Computed values

According to r²SCAN+rVV10, bis(ethylcyclopentadienyl)ruthenium adsorbed on a full inhibitor layer of pyridine (bound by pyridine → pyridine*; 2.5 per nm²), less one molecule per cell, on clean Ru(0001) (1.57 nm² surface unit cell) has a shortest distance from the molecule's H to the surface's Ru of 2.67 Å, a height of the precursor's Ru above the undisturbed layer's top heavy atom of 2.2 Å and a net Bader charge of the adsorbed molecule of -0.07 e.